We ran HSE06 hybrid DFT on Cu₂Al₂S₃Te in C2, no. 5 (+1.5% equibiaxial strain in (100)) and found that its computed direct gap E_g,dir is 2.330 eV. We ran GGA-PBEsol on Zr₂AgCu in P4mm, no. 99 and found that its ⟨ρλ⟩ (orientational average) is 11.64 10⁻¹⁶ Ω m², its product of resistivity and electron mean free path in the ab plane is 10.89 10⁻¹⁶ Ω m², its product of resistivity and electron mean free path along the c direction is 13.49 10⁻¹⁶ Ω m², its Poisson's ratio from the Hill-averaged bulk and shear moduli is 0.317, its polycrystalline P-wave velocity is 4.890 km/s and its aggregate shear-wave velocity V_S is 2.534 km/s. We ran vdW-DF-cx on MgHgTe₂ in P4̄m2, no. 115 and found that its atomic volume is 34 Å^3/atom. When Ca₄CoCuAg₂N₂ in I4/mmm, no. 139 is calculated with SevenNet-l3i5 (machine-learned potential), the atomic volume is 19 Å^3/atom. When KAlGeO₄ in I4̄, no. 82 is calculated with SOGGA11, the formation enthalpy is -2.0 eV per atom. When YLu₃Zr₂P₆ in Amm2, no. 38 is calculated with GGA-PBEsol, the density of states within about 0.4 eV of the Fermi energy is 0.265 states/eV per atom. We ran r2SCAN meta-GGA on Ta₃NbN₄O₄ in P1, no. 1 and found that its mean high-frequency relative permittivity is 8.271 and its n_∞ (orientational average) is 2.876. We ran Stillinger-Weber (force field) on Cd4SSe3 in Pm (+1.6% biaxial strain in the (001) plane) and found that its lowest zone-centre optic mode frequency (negative when imaginary) is 76.06 1/cm. When TiRhNiCu in Pmmm, no. 47 is calculated with GGA-PBEsol (remark: without LO-TO splitting), the highest phonon wavenumber at q = 0 (without LO–TO splitting) is 268 1/cm. When Ir₇Ga in Fm3̄m, no. 225 is calculated with HSE06 hybrid DFT, the density of states within about 0.2 eV of the Fermi energy is 0.722 states/eV per atom. When VW in Fd3̄m, no. 227 is calculated with r2SCAN+SOC, the atomic volume is 15 Å^3/atom. We ran HISS+SOC on AlNO₄ in P2₁, no. 4 and found that its computed direct gap E_g,dir is 9.238 eV. When K₃ScBr₆ in C2/m, no. 12 is calculated with GGA-PBEsol, the formation enthalpy is -1.9 eV per atom. When GdAg₂Si₂ in I4/mmm, no. 139 is calculated with WC, the density of states within about 0.4 eV of the Fermi energy is 0.566 states/eV per atom and the largest local spin magnetic moment μ_spin is 6.933 Bohr magnetons. We ran DD-r2SCANH on Sc4In3N7 in R3m (-1.5% uniaxial strain along [0001]) and found that its computed direct gap E_g,dir is 2.603 eV. When KAgF₂ in R3̄m, no. 166 is calculated with r2SCAN meta-GGA, the lowest zone-centre optic mode frequency (negative when imaginary) is 85.71 1/cm. When 1T-PdSe₂ is calculated with r2SCAN+D3(BJ), the unit-cell edge length a is 3.747 Å, the c is 4.864 Å, the calculated density is 7.420 g cm⁻³, the mean distance to the closest neighbouring atom is 2.521 Å, the d_min(Pd–first shell) is 2.521 Å and the maximum first-shell bond length around palladium is 2.521 Å. Measurements on PdSe2 (distorted pyrite-type orthorhombic, Pbca) find a density of 6.77 g/cm³. When Ba₄BiAs₃O₁₀ in P1, no. 1 is calculated with r2SCAN meta-GGA, the atomic volume is 18 Å^3/atom. When W₂SnS₃Se₃ in Cm, no. 8 (+0.8% equibiaxial strain in (001)) is calculated with PET-OMat-S+D3(BJ) (machine-learned potential), the lowest zone-centre optic mode frequency (negative when imaginary) is 55.68 1/cm. When Ti₆AgAl in P6̄m2, no. 187 is calculated with LDA+SOC (remark: doubtful: the average over energy may be far from the value at the Fermi level itself, and can even change the other way), the density of states within about 0.2 eV of the Fermi energy is 1.487 states/eV per atom. We ran PET-OMat-S (machine-learned potential) on PbSi₃Ge₄ in P3m1, no. 156 and found that its elastic constant C44 is 30.29 GPa, its Poisson's ratio from the Hill-averaged bulk and shear moduli is 0.263, its polycrystalline P-wave velocity is 4.491 km/s, its aggregate shear-wave velocity V_S is 2.548 km/s and its Debye temperature (elastic) is 290.8 K. We ran HSE06+D3(BJ) on AsF₃ in Pna2₁, no. 33 (pressurized to 4.5 GPa) and found that its atomic volume is 13 Å^3/atom. When MgZnSi₂Sb₂P₂ in C2, no. 5 is calculated with GGA-PBEsol, the bulk modulus B_0 is 62 GPa. We ran HISS on LaSn in P2₁/m, no. 11 and found that its density of states within about 0.4 eV of the Fermi energy is 0.566 states/eV per atom. When MgAl2GeN4 in Pm is calculated with GGA-PBEsol, the aggregate shear-wave velocity V_S is 5.038 km/s and the Debye temperature (elastic) is 747.4 K. We ran r2SCAN meta-GGA on Ir₅Co₃ in P4/mmm, no. 123 and found that its atomic volume is 13 Å^3/atom. When Cs₂PdSe₂ in Immm, no. 71 is calculated with PET-OMAD-S (machine-learned potential) (remark: without LO-TO splitting), the highest phonon wavenumber at q = 0 (without LO–TO splitting) is 229 1/cm. When half-Heusler TiPtGe in F4̄3m, no. 216 is calculated with DFT-LDA, the atomic volume is 17 Å^3/atom. When LaCoP in I4₁md, no. 109 is calculated with WC, the density of states within about 0.2 eV of the Fermi energy is 1.021 states/eV per atom. We ran MS2 on orthorhombic WP₂ (+2% equibiaxial strain in (100)) and found that its density of states within about 0.2 eV of the Fermi energy is 0.171 states/eV per atom. When Al₃InN₂PAs in Pmm2, no. 25 is calculated with r2SCAN meta-GGA, the density of states within about 0.4 eV of the Fermi energy is 0.110 states/eV per atom, the maximum zone-centre vibrational frequency of the computational cell is 587.2 1/cm and the E_mix (ref. In₄N₂PAs and Al₄N₂PAs, both Pmm2) is -4.865 meV/atom. We ran vdW-DF2 on ScCdAg₂ in P4mm, no. 99 and found that its density of states within about 0.2 eV of the Fermi energy is 0.795 states/eV per atom and its mean Fermi velocity ⟨v_F⟩ is 3.259 10⁵ m/s.